First-principles data

| compound | symmetry | case | method | remark | result | measured |
|---|---|---|---|---|---|---|
| SnGe2SeTe2 | P3m1, No. 156 | (11-20)-oriented surface, 4.2 Å thick film | PBEsol | doubtful: it includes the strain energy of another functional's geometry | E_surf 0.29 J/m² | - |
| gallium nitride | - | C substitutional on N (C_N), 1-in-18 replacement | PBEsol | - | unit-cell parameter a 3.183 Å; lattice parameter c 5.209 Å; mean distance between the dopant and its 4 nearest neighbours 1.952 Å; ΔV/V (per-atom volumes) 0.603 % | - |
| Ba2CaB2O6 | C2/m, No. 12 | - | PBE+D3(BJ) | - | theoretical smallest direct gap 4.270 eV | - |
| NaIO2F2 | Cmcm | Pb substituting for Na, 1 in 4 | LDA | doubtful | total spin magnetic moment of the cell 0.333 μ_B; maximum local spin moment 0.107 μ_B | - |
| Mg5Zn2O7 (magnesium zinc oxide) | C2/m, No. 12 | - | PBE | - | hole conductivity effective mass (directional harmonic mean) 1.587 m_0 | - |
| B1 silver chloride | - | (001)-oriented surface, 10.9 Å thick film | HSE06@PBE | - | electron affinity (EA) 4.14 eV | AgCl (Fm-3m): electron affinity = 3 eV |
| Cd7S5Te2 | R3m, No. 160 | neutral Cd vacancy (V_Cd) (site 2 of 7), vs. pure elements, 42 atoms/cell | r²SCAN+rVV10 | doubtful: it includes the strain energy of another functional's geometry | formation energy E_f 2.99 eV | - |
| zirconium monosulfide | - | slab cut parallel to the (110) plane, approximately 8 Å thick | PBE | - | work function Φ 3.00 eV | - |
| fluorite-type strontium fluoride | - | - | rSCAN | - | theoretical energy gap 7.35 eV | - |
| gallium arsenide | - | (110)-oriented surface, 6.1 Å thick film | PET-OMAD-S (machine-learned potential) | - | E_surf 0.67 J/m² | surface energy = 0.86 J/m² (zinc-blende, (110) face) |
| GeBi2S2Te2 | R3m, No. 160 | - | LDA | - | elastic tensor component C44 37.70 GPa; Poisson's ratio ν_H in the Hill approximation 0.238 | - |
| VNbO4 (vanadium niobium oxide) | F222, No. 22 | - | PBEsol | - | net magnetization 0.31 μB/atom | - |
| HfTi2C3 | P-3m1 | W substituting for Ti, 25% W | r2SCAN | - | density of states within about 0.4 eV of the Fermi energy 0.193 states/eV per atom | - |
| Li4Mg intermetallic | C2/m, No. 12 | (100)-oriented surface, 6.8 Å thick film | PBE | doubtful: it includes the strain energy of another functional's geometry | E_surf 0.56 J/m² | - |
| Ge | P63/mmc | (0001) surface, 12.0 Å film | vdW-DF2 | - | work function Φ 4.07 eV | Ge (Fd-3m): work function = 4.8 eV (in vacuum) |
| Cd4TeSSe2 | Pm | - | PBE0@PBE | - | theoretical energy gap 1.79 eV | - |